Computed values

formula	space group	system	method	remark	result
Cs2SrCdCl6	Fm-3m, #225	under biaxial strain of -0.8% in the (110) plane	PBEsol	-	atomic volume 31 Å^3/atom
Mn2RuC6N6	P-31m, #162	-	HSE06	not the ground state	E_f 0.0 eV atom⁻¹
V6WSn	Pm-3, #200	keeping the V6WGe lattice	LDA (VWN)	-	average DOS within approximately ±0.2 eV of the Fermi level 0.795 states/eV per atom
AgPbTeF	P4/nmm	-	PBEsol	-	atomic volume 22 Å^3/atom
GaAl3N4	C2/m, #12	-	PET-MAD-S 1.6 (machine-learned potential)	-	atomic volume 9 Å^3/atom
Li4OBr2	I4/mmm	-	optPBE-vdW	-	computed electronic band gap 4.6 eV
HfSiO4	I-4m2, #119	-	DD-PBE0	-	computed direct band gap 6.562 eV
Sr3TaVO8	R3m, #160	keeping the Sr3VAsO8 lattice	HISS	-	computed direct band gap 6.475 eV